Calculated properties

body-centered orthorhombic BeH$_{2}$ / r2SCAN+D4, Reuss's bound, as under hydrostatic pressure / bulk modulus B$_{0}$ 27 GPa